DFT results

formula, symmetry, case, theory, remark, result
wurtzite GaN, P63mc, "Ge on Ga's site next to a vacancy of Ga, charge +1, spin 3/2, about C1 symmetry, nucleus: Ga with 4 N at 1.92 to 1.97 Å, 4.77 Å from the atom with the most spin", HSE06, the ground state is unsure, CQ(⁶⁹Ga) -13.3 MHz; asymmetry parameter of the electric-field-gradient (EFG) tensor 0.34; local spin population from Voronoi analysis -0.006 electrons; atomic s spin population ρs (PAW sphere) -0.006 electrons; integrated p spin density inside the atomic PAW sphere -0.011 electrons; d-projected spin magnetization within the atom's PAW sphere 0.009 electrons
beta-Ga2O3, "C2/m, No. 12", "N on the O site neighboring the O vacancy (N_O–V_O), charge +2, spin 1/2, on the O site with 4 Ga at a mean 2.01 Å and the O site with 3 Ga at a mean 1.87 Å, about C1 symmetry, nucleus: Ga with 6 O at 1.92 to 2.09 Å, 3.43 Å from the atom with the most spin", r2SCAN on HSE06 geometries, -, CQ(⁶⁹Ga) 11.9 MHz; local spin population from Voronoi analysis -0.001 electrons